With r2SCAN, we obtain for the (11-20) Ge2 La6 S14 Zn1 surface (space group No. 143) (top layer La, then La and S, from the bulk band edges) an ionisation energy of 4.5 eV.